DFT results

orthorhombic (Pca2_1) Hf0.5Zr0.5O2(001) ferroelectric capacitor with W(110) electrodes at zero bias, 8 cation planes thick, ordered alloy, bcc W strained to fit the film, abrupt single-domain model, polarization counted from cubic fluorite, with 1/2 O removed for each outermost cation at its top interface, polarized away from the top interface, at the interface that the polarization points away from | r²SCAN+rVV10 (remark: not checked against measurements) | distance from the film's outermost cations to the electrode's first plane 2.73 Å | buckling of the electrode's first plane 0.26 Å | Bader charge of the nearer half of the electrode -0.32 e/nm² | mean Bader charge of the film's outermost O -1.27 e | greatest height of the film's O beyond its outermost cations 1.33 Å